{"formula": "hexagonal ZnCsAs", "sg": "No. 194", "xc": "r²SCAN+rVV10", "D_calc [g/cm3]": 5.03, "cohesive energy per atom [eV atom⁻¹]": 2.41}
{"formula": "orthorhombic AlZnIr", "sg": "No. 43", "xc": "DFT-r2SCAN", "D_calc [g/cm3]": 11.50, "ΔE vs. competing phases [meV per atom]": 69, "cohesive energy per atom [eV atom⁻¹]": 4.69, "DOS at E_F [per eV per atom]": 0.08}